{"formula": "4H-carborundum", "case": "N-vacancy pair (N_C–v_Si), hk configuration, C(h) and Si(k) sites, total magnetic moment 1 μ_B for q = 0 and 2 μ_B for q = -1", "xc": "DFT (r2SCAN)", "remark": "may be a broken-symmetry spin state; such barriers missed their lab check, and real ones can be far lower", "electron capture barrier Eb (classical, CCD, initial charge state q = 0) [eV]": 1.96, "Marcus barrier for electron capture in charge state 0 [eV]": 1.82, "classical barrier to hole trapping by the defect in charge state -1, from configuration-coordinate curves [eV]": 0.68, "nonradiative hole capture barrier in the Marcus approximation, charge state -1 before capture [eV]": 0.64}
{"formula": "anatase TiO2", "sg": "I41/amd", "case": "vanadium (V, which isn't a vacancy) on Ti's site, net spin 1 μB at charge 0 and 2 μB at charge -1", "xc": "DFT (r2SCAN)", "remark": "from an extrapolated curve; such barriers missed their lab check, and real ones can be far lower", "electron capture barrier Eb (classical, CCD, initial charge state q = 0) [eV]": 0.10, "Marcus barrier for electron capture in charge state 0 [eV]": 0.11}
{"formula": "sphalerite (zinc(II) sulfide)", "case": "missing S atom, total magnetic moment 0 μB for q = 0 and 1 μB for q = -1", "xc": "DFT (r2SCAN)", "remark": "such barriers missed their lab check, and real ones can be far lower", "electron capture barrier Eb (classical, CCD, initial charge state q = 0) [eV]": 0.10, "classical barrier to hole trapping by the defect in charge state -1, from configuration-coordinate curves [eV]": 2.39}
{"formula": "bixbyite indium sesquioxide", "case": "Au-on-In substitution, In sublattice position coordinated by 6 O atoms, mean separation 2.18 Å, total spin magnetization 0 μB (charge state +2), 1 μB (charge state +1)", "xc": "hybrid DFT (HSE06)", "remark": "one charge is never the lowest (negative U); the carrier changes its orbital on the way; from an extrapolated curve; such barriers missed their lab check, and real ones can be far lower", "electron capture barrier Eb (classical, CCD, initial charge state q = +2) [eV]": 0.00}
{"formula": "wurtzite GaN", "sg": "P63mc", "case": "S on N's site next to interstitial H, net spin 0 μB at charge +2 and 1 μB at charge +1", "xc": "DFT (r2SCAN)", "remark": "one charge is never the lowest (negative U); the pair isn't bound at some charges; from an extrapolated curve; such barriers missed their lab check, and real ones can be far lower", "electron capture barrier Eb (classical, CCD, initial charge state q = +2) [eV]": 0.17, "Marcus barrier for electron capture in charge state +2 [eV]": 0.18, "nonradiative hole capture barrier in the Marcus approximation, charge state +1 before capture [eV]": 0.69}
{"formula": "InGaZnO4", "sg": "P2/m", "case": "Ga on Zn's site next to interstitial O, with its cations ordered, net spin 1 μB at charge 0 and 0 μB at charge -1", "xc": "hybrid DFT (HSE06)", "remark": "one charge is never the lowest (negative U); such barriers missed their lab check, and real ones can be far lower", "electron capture barrier Eb (classical, CCD, initial charge state q = 0) [eV]": 0.03, "Marcus barrier for electron capture in charge state 0 [eV]": 0.01, "classical barrier to hole trapping by the defect in charge state -1, from configuration-coordinate curves [eV]": 0.10, "nonradiative hole capture barrier in the Marcus approximation, charge state -1 before capture [eV]": 0.01}
{"formula": "α-quartz silicon(IV) oxide", "case": "C-F pair (C_O–F_O), total magnetic moment 0 μB for q = +3 and 1 μB for q = +2", "xc": "hybrid DFT (HSE06)", "remark": "one charge is never the lowest (negative U); the pair isn't bound at some charges; an unsure charge correction; such barriers missed their lab check, and real ones can be far lower", "classical barrier to hole trapping by the defect in charge state +2, from configuration-coordinate curves [eV]": 0.02, "nonradiative hole capture barrier in the Marcus approximation, charge state +2 before capture [eV]": 0.02}
{"formula": "monoclinic ZrO2", "sg": "P21/c", "case": "Pt on Zr's site, net spin 1 μB at charge -3 and 0 μB at charge -4, in a metastable form at charge -4", "xc": "hybrid DFT (HSE06)", "remark": "one charge is never the lowest (negative U); it has rearranged away from the named sites; such barriers missed their lab check, and real ones can be far lower", "electron capture barrier Eb (classical, CCD, initial charge state q = -3) [eV]": 0.12, "Marcus barrier for electron capture in charge state -3 [eV]": 0.10}
{"formula": "monoclinic HfO2", "sg": "P21/c", "case": "vacancy of Hf next to interstitial H, net spin 0 μB at charge -1 and 1 μB at charge -2, in a metastable form at charge -2", "xc": "DD-r²SCAN", "remark": "one charge is never the lowest (negative U); the carrier changes its orbital on the way; one vibration describes it poorly; from an extrapolated curve; such barriers missed their lab check, and real ones can be far lower", "electron capture barrier Eb (classical, CCD, initial charge state q = -1) [eV]": 0.01, "Marcus barrier for electron capture in charge state -1 [eV]": 0.02}
{"formula": "ordered Hf0.5Zr0.5O2", "sg": "Pc, No. 7", "case": "Sc-vacancy pair (Sc_Hf–v_O), 2Hf+2Zr-coordinated O site (mean 2.19 Å), net spin polarization 1 μB in the -2 charge state and 0 μB in the -3 charge state, -3 state taken in its metastable configuration", "xc": "DFT (r2SCAN)", "remark": "the pair isn't bound at some charges; one charge would lose its carrier to a band; such barriers missed their lab check, and real ones can be far lower", "electron capture barrier Eb (classical, CCD, initial charge state q = -2) [eV]": 0.29}
{"formula": "β-Ga2O3", "sg": "C2/m", "case": "Ti on Ga's site next to interstitial H, on the Ga site with 6 O neighbours at a mean 2.00 Å, net spin 0 μB at charge +2 and 1 μB at charge +1, in a metastable form at charge +1", "xc": "hybrid DFT (HSE06)", "remark": "the pair isn't bound at some charges; the host also self-traps holes; such barriers missed their lab check, and real ones can be far lower", "classical barrier to hole trapping by the defect in charge state +1, from configuration-coordinate curves [eV]": 1.19, "nonradiative hole capture barrier in the Marcus approximation, charge state +1 before capture [eV]": 1.04}
{"formula": "AlN (aluminium nitride)", "case": "Pt-on-Al substitution, total magnetic moment 2 μB for q = -1 and 1 μB for q = -2", "xc": "hybrid DFT (HSE06)", "remark": "from an extrapolated curve; such barriers missed their lab check, and real ones can be far lower", "electron capture barrier Eb (classical, CCD, initial charge state q = -1) [eV]": 1.27}
{"formula": "ceria (CeO2)", "sg": "Fm-3m", "case": "vacancy of O, net spin 0 μB at charge +2 and 1 μB at charge +1", "xc": "hybrid DFT (HSE06)", "remark": "such barriers missed their lab check, and real ones can be far lower", "electron capture barrier Eb (classical, CCD, initial charge state q = +2) [eV]": 0.00, "Marcus barrier for electron capture in charge state +2 [eV]": 0.00, "classical barrier to hole trapping by the defect in charge state +1, from configuration-coordinate curves [eV]": 1.30, "nonradiative hole capture barrier in the Marcus approximation, charge state +1 before capture [eV]": 1.57}
{"formula": "cubic yttrium(III) oxide", "case": "Ni-on-Y substitution, 6-coordinate Y site, mean Y–O bond length 2.28 Å, spin-only moments 1 μB (charge -2) and 0 μB (charge -3), charge -2 in a higher-lying local minimum", "xc": "DD-r²SCAN", "remark": "it has rearranged away from the named sites; a lower electronic state was found; such barriers missed their lab check, and real ones can be far lower", "electron capture barrier Eb (classical, CCD, initial charge state q = -2) [eV]": 0.12, "Marcus barrier for electron capture in charge state -2 [eV]": 0.11}
{"formula": "GaAs (gallium monoarsenide)", "case": "Na-on-Ga substitution, total magnetic moment 1 μB for q = -1 and 0 μB for q = -2", "xc": "DFT (r2SCAN)", "remark": "from an extrapolated curve; such barriers missed their lab check, and real ones can be far lower", "classical barrier to hole trapping by the defect in charge state -2, from configuration-coordinate curves [eV]": 0.14, "nonradiative hole capture barrier in the Marcus approximation, charge state -2 before capture [eV]": 0.07}
{"formula": "corundum (aluminium oxide)", "case": "W interstitial, total magnetic moment 2 μB for q = +2 and 1 μB for q = +1", "xc": "hybrid DFT (HSE06)", "remark": "from an extrapolated curve; such barriers missed their lab check, and real ones can be far lower", "electron capture barrier Eb (classical, CCD, initial charge state q = +2) [eV]": 0.57}
{"formula": "Si2N2O (disilicon dinitride oxide)", "sg": "Cmc21, No. 36", "case": "Ge-on-Si substitution, total magnetic moment 0 μB for q = 0 and 1 μB for q = -1", "xc": "DFT (r2SCAN)", "remark": "one charge is never the lowest (negative U); such barriers missed their lab check, and real ones can be far lower", "classical barrier to hole trapping by the defect in charge state -1, from configuration-coordinate curves [eV]": 1.98}
{"formula": "CdTe (cadmium(II) telluride)", "case": "Au-on-Cd substitution, total magnetic moment 1 μB for q = 0 and 0 μB for q = -1", "xc": "DFT (r2SCAN)", "remark": "from an extrapolated curve; such barriers missed their lab check, and real ones can be far lower", "classical barrier to hole trapping by the defect in charge state -1, from configuration-coordinate curves [eV]": 0.11}
{"formula": "HfSiO4 (hafnium(IV) silicate)", "sg": "I41/amd, No. 141", "case": "Cu-on-Hf substitution, total magnetic moment 2 μB for q = -1 and 1 μB for q = -2", "xc": "DFT (r2SCAN)", "remark": "from an extrapolated curve; such barriers missed their lab check, and real ones can be far lower", "classical barrier to hole trapping by the defect in charge state -2, from configuration-coordinate curves [eV]": 0.07}
{"formula": "diamond cubic Si", "sg": "Fd-3m", "case": "In on Si's site next to Sn on Si's site, net spin 1 μB at charge 0 and 0 μB at charge -1", "xc": "DD-r²SCAN", "remark": "the pair isn't bound at some charges; from an extrapolated curve; such barriers missed their lab check, and real ones can be far lower", "electron capture barrier Eb (classical, CCD, initial charge state q = 0) [eV]": 0.67, "classical barrier to hole trapping by the defect in charge state -1, from configuration-coordinate curves [eV]": 0.18}
{"formula": "beta-trisilicon tetranitride", "sg": "P63/m, No. 176", "case": "O-vacancy pair (O_N–v_N), on N bonded to 3 Si at 1.73 Å on average and N bonded to 3 Si at 1.74 Å on average, magnetization 0 μB per cell at charge -2 and 1 μB per cell at charge -3", "xc": "DD-r²SCAN", "remark": "such barriers missed their lab check, and real ones can be far lower", "electron capture barrier Eb (classical, CCD, initial charge state q = -2) [eV]": 0.03, "Marcus barrier for electron capture in charge state -2 [eV]": 0.02}
{"formula": "C (carbon)", "sg": "Fd-3m, No. 227", "case": "Be-H pair (Be_C–H_i), total magnetic moment 1 μB for q = 0 and 0 μB for q = -1", "xc": "DFT (r2SCAN)", "remark": "the carrier changes its orbital on the way; from an extrapolated curve; such barriers missed their lab check, and real ones can be far lower", "classical barrier to hole trapping by the defect in charge state -1, from configuration-coordinate curves [eV]": 0.62}
{"formula": "zinc-blende GaP", "sg": "F-43m", "case": "P on Ga's site, net spin 0 μB at charge 0 and 1 μB at charge -1", "xc": "DD-r²SCAN", "remark": "from an extrapolated curve; such barriers missed their lab check, and real ones can be far lower", "electron capture barrier Eb (classical, CCD, initial charge state q = 0) [eV]": 0.02}
{"formula": "Ge (germanium)", "case": "C-C pair (C_Ge–C_Ge), total magnetic moment 0 μB for q = 0 and 1 μB for q = -1", "xc": "DFT (r2SCAN)", "remark": "the pair isn't bound at some charges; one vibration describes it poorly; from an extrapolated curve; such barriers missed their lab check, and real ones can be far lower", "electron capture barrier Eb (classical, CCD, initial charge state q = 0) [eV]": 0.43, "Marcus barrier for electron capture in charge state 0 [eV]": 0.07, "nonradiative hole capture barrier in the Marcus approximation, charge state -1 before capture [eV]": 0.03}